Calculations on tetragonal (P42/nmc) HfO$_{2}$ co-doped with 9.38 at.% La and 9.38 at.% V (cation basis) (0 GPa, Hf$_{26}$La$_{3}$V$_{3}$O$_{64}$ quasirandom supercell, single configuration) with r²SCAN+rVV10 (remark: the tetragonal cell is distorted, and is tetragonal only on average) yield a mean Born effective charge of La of 4.32 e, a mean Born effective charge of Hf of 5.30 e, a mean Born effective charge of V of 4.90 e and a mean Born effective charge of O of -2.58 e.
With r²SCAN+rVV10, we obtain for La,H-codoped t-ZrO$_{2}$ (P42/nmc) with 3.12% La on the cation sublattice and 1.56% H on the anion sublattice (0 GPa, Zr$_{31}$LaO$_{63}$H quasirandom supercell, single configuration) a mean Born effective charge of La of 4.13 e, a mean Born effective charge of Zr of 5.44 e, a mean Born effective charge of O of -2.73 e and a mean Born effective charge of H of -0.96 e.